Computed values

Within MEAM (force field), the (101) surface of Ni5Cu (P4/mmm) (7.2 Å film) is found to have a surface energy of 1.85 J/m².
Within SOGGA, the (11-20) face of rhombohedral AuPt2Ru (R-3m) (4.1 Å film) (remark: doubtful: it includes the strain energy of another functional's geometry) is found to have a surface energy of 2.43 J/m².
Within HSE06, the (010) face of orthorhombic Al3La3Si (Imm2) (11.0 Å film) (remark: doubtful: it includes the strain energy of another functional's geometry) is found to have a surface energy of 1.18 J/m².
The (10-11) face of rhombohedral Hf2Mg2Pt3 (R-3m) (3.9 Å film) was studied in r2SCAN, where its surface energy equals 1.76 J/m².
The (11-20) face of rhombohedral BaGePtSr (R3m) (6.6 Å film) was studied in SevenNet-l3i5 (machine-learned potential), where its surface energy equals 0.46 J/m².
The (010) face of orthorhombic BeS2Zn (Pmc21) (12.5 Å film) was studied in r2SCAN, where its surface energy equals 0.60 J/m².
The (10-10) surface of CoPtF6 (R-3) (4.3 Å film) was studied in PBEsol, where its surface energy equals 0.48 J/m².
Within mBEEF, the (11-20) surface of Li2UN2 (P-3m1) (6.9 Å film) (remark: doubtful: it includes the strain energy of another functional's geometry) is found to have a surface energy of 1.03 J/m².
Within r2SCAN, the (11-20) surface of HfTaGaC (P-3m1) (7.9 Å film) is found to have a surface energy of 2.54 J/m².
Within LDA, the (101) face of tetragonal Al5Cu4Ni (P4/mmm) (11.6 Å film) (remark: doubtful: it includes the strain energy of another functional's geometry) is found to have a surface energy of 1.73 J/m².
The (001) face of cubic B12Zr (Fm-3m) (3.7 Å film) was studied in optB88-vdW (remark: doubtful: it includes the strain energy of another functional's geometry), where its surface energy equals 3.89 J/m².
Within r2SCAN, the (010) face of monoclinic Li3O4Ta (C2/m) (4.6 Å film) is found to have a surface energy of 2.04 J/m².